DFT results

compound, case, theory, remark, result
"amorphous multicomponent oxide with In, Ga and Zn cations in a mole ratio of 3:2:1", "Zn atom (with a share of the trapped electrons; neighbours O at 1.97, 1.99 and 2.21 Å; nearest metal Ga at 2.34 Å; 2.04 Å from the defect) at an O vacancy (charge 0; the missing O was bonded to 1 In, 1 Ga and 2 Zn; nearest metals Ga at 1.7 Å, Zn at 2.0 Å, In at 2.4 Å, Zn at 2.5 Å and Ga at 3.2 Å)", HSE06 ΔSCF on r2SCAN geometries, not checked against measurements; a learned potential made the glass, Zn 2p BE shift vs. mean Zn BE of the defect-free film -0.12 eV
polar orthorhombic (Pca21) Hf0.5Zr0.5O2 with Y on 3.12% of the cation sites and P on 3.12% of the cation sites, "stress-free, one quasi-random Hf15Zr15YPO64 cell, single domain, axis 1 the long one and 3 along the polarization as counted from fluorite", HSE06, not checked against measurements, "piezoelectric strain coefficient d33 -1.2 pm/V; piezoelectric strain coefficient d31 -5.2 pm/V; piezoelectric strain coefficient d32 -2.2 pm/V; piezoelectric strain coefficient d15 -3.7 pm/V; piezoelectric strain coefficient d24 6.5 pm/V; effective piezoelectric coefficient d33,f of a clamped film along c -3.33 pm/V"
reaction MoF5* + SiI3* → MoF4* + SiFI3* on the Si-terminated Mo5Si3(110) surface, -, harmonic transition-state theory on r2SCAN+rVV10//rev-vdW-DF2, the same calculation in rev-vdW-DF2 missed its lab check on barriers, "log10 of the forward rate constant in s⁻¹ at 200 °C, per site at unit coverages 1.3; log10 of the forward rate constant in s⁻¹ at 300 °C, per site at unit coverages 3.5; log10 of the forward rate constant in s⁻¹ at 400 °C, per site at unit coverages 5.0"
interfacial diffusion of W at the Rh(111)/TaN(0001) coincidence interface with Ta-terminated WC-type TaN, "surface cell ratio 16:13, misorientation 13.9°, ε1 = 1.5% and ε2 = 1.5% in TaN", r²SCAN, "this method missed its lab check; an idealized interface; metastable, as the host can rebuild around the defect", "vacancy-mediated migration barrier of substitutional W on Rh sites along [-101], as an W–vacancy pair 2.35 eV; vacancy-mediated migration barrier of substitutional W on Rh sites along [1-21], as an W–vacancy pair 2.35 eV"
CHOH adsorbed on Ru(10-15) precovered with 2.2 tmm per nm², "1.35 nm² cell, tmm: trimethylenemethane", rev-vdW-DF2, the layer rearranges into a lower form than its reference; the layer has a lower arrangement that the search missed; the search may have missed a lower arrangement of the layer, "d_min(C–Ru), adsorbate C to surface Ru 2.04 Å; r(C–H) within the adsorbate 1.11 Å; r(C–O) within the adsorbate 1.39 Å; r(O–H) within the adsorbate 0.99 Å"
diamond (C), "substitutional Hg atom (Hg_C), charge 0, spin 1, about C2v symmetry, nucleus: C with 3 C at 1.47 to 1.51 Å and 1 Hg at 1.91 Å, 3.14 Å from the atom with the most spin, mean of 2 alike", PBEsol on HSE06 geometries, -, isotropic ¹³C hyperfine coupling constant 2.72 MHz; anisotropic ¹³C HFC A_aniso (A∥ = A_iso + 2A_aniso) 7.18 MHz; Voronoi atomic spin population ρ 0.127 electrons
Hf2Si2O5N2 with an amorphous structure, "reaction Hf-N + HCl → Hf-Cl + H-N of one molecule with one Hf-N bond, for a single site chosen for its low-energy transition state, bond length 2.01 Å, the Hf under attack bound to 3 O and 2 N and the departing N to 4 Hf, Hf–N–Hf angles to the bond 96°, 103° and 151°", r2SCAN+rVV10, a learned potential made the glass; other bonds change too; the molecule falls apart with no barrier; the attacked bond doesn't fully break, ZPE correction to the reaction energy (from the gas-phase molecule and pristine glass) 0.16 eV
product complex for the gas-phase ligand-exchange reaction GaH(CH3)2 + AlH3 → GaH2(CH3) + AlH2(CH3), singlet spin state, PW6B95-D3(BJ)//ωB97X-D3(BJ), not checked against measurements, H − H(separated reactants) at 298 K -141.2 kJ mol⁻¹
clean (110) surface of InP, "etch step (*P)2(*PBr)InBr → the surface without it + InBr(g) (InBr leaving; once the site has reacted with 1 Br2), cell area 1.47 nm²", rev-vdW-DF2//r2SCAN+rVV10, not checked against measurements; a lower path may exist; a spin crossing wasn't calculated, activation energy E_a 2.14 eV; overall barrier including desorption (largest rise from any state to a later one) 2.14 eV
"OH-covered monoclinic HfO2(-111) (2.3 terminal OH nm⁻², 2.3 bridging OH nm⁻²)", "band of the symmetric Si-Cl stretch of Cl bonded to Si (mixed with the Hf-O stretch of O bonded to three Hf and Si; skeletal bend at Si bonded to two Cl, two O and Si; the lower in wavenumber of 2 such; one mode per cell) at the reacting site after the step O-H* + Si2Cl6 → O-Si(SiCl3)Cl2* + HCl (SiCl3 = trichlorosilyl), simulation cell of 1.3 nm²", PBEsol, such values missed their lab check in r2SCAN+rVV10; the product may have lower forms, harmonic normal-mode frequency 403 cm^-1
amorphous SiO2 with 4.1 OH/nm², "band of the O-H stretch of weakly hydrogen-bonded OH bonded to Hf and Si (one mode per cell) at the reacting site after the step O-H* + O-Hf(OH)3* → (O)2Hf(OH)2* + H2O (earlier: HfCl4 binds at O-H and loses Cl as HCl, then H2O replaces the grafted group's Cl with OH, releasing HCl (three times)), simulation cell of 1.5 nm²", PBEsol, "one small patch, and a learned potential made the glass; the product may have lower forms", average bond length for the stretching mode 0.982 Å
clean Si(111)-2×2 with adatoms, "band of the rock of SiH2 bonded to Cl and Si (mixed with the motion of the slab's own bonds; one mode per cell) at the reacting site after the step SiH2Cl2(g) → SiH2Cl* + Cl* (at an adatom and the nearest rest atom (bare Si and bare Si)), 1.5 nm² cell", r2SCAN+rVV10, not checked against measurements; the product may have lower forms, IR intensity per cell with the field normal to the surface 0.0 km/mol